DFT results

With HSE06, we obtain for a (100)-oriented CsRbH<sub>2</sub>Cl<sub>4</sub> surface (#97) (14.3 Å film) an electron affinity of 1.4 eV. With r2SCAN, we obtain for the point defect Ni<sub>Pd</sub> (site 3 of 3) in Pd<sub>5</sub>Au<sub>2</sub>Cu (#55) (1 in 20) a lattice constant a of 5.569 Å, a lattice constant b of 11.09 Å, a lattice constant c of 3.904 Å, a mean distance from the doped site to its 12 nearest neighbours of 2.743 Å and a change in volume per atom of -0.633 %. Calculations on the (311) surface of VIr3 (Pm-3m) (5.7 Å film) with HSE06 yield a work function of 4.7 eV. With r2SCAN, we obtain for a (110)-oriented Ti<sub>4</sub>MoNi surface (#123) (6.6 Å film) a mean distance to the nearest neighbour of 2.558 Å, a distance between the film's outermost nuclei of 4.474 Å and a shortest distance between two atoms of 2.457 Å. Calculations on a (11-20)-oriented Eu<sub>2</sub>PI surface (#166) (6.4 Å film) with HSE06 yield a net magnetic moment of 3.5 μB/atom. With r2SCAN+SOC, we obtain for Sb substituting for Pb in Y3PbC (Pm-3m) (1 in 8) a substitution energy of -0.3 eV. Calculations on the point defect Br<sub>S</sub> (site 1 of 2) in Hf<sub>3</sub>ZrS<sub>2</sub>Se<sub>6</sub> (#156) (1 in 8) with r2SCAN+D3(BJ) yield a lattice constant a of 3.732 Å, a lattice constant c of 24.57 Å, a mean distance from the doped site to its 3 nearest neighbours of 2.800 Å and a change in volume per atom of 0.330 %. Calculations on the (001) surface of LaPtAl (Pnma) (15.6 Å film) with r2SCAN (remark: doubtful: it includes the strain energy of another functional's geometry) yield a surface energy of 1.3 J/m2.